Calculations on LaV4Al8 in I4/mmm with GGA-PBE yield a maximum atom-resolved spin moment of 0.000 μB.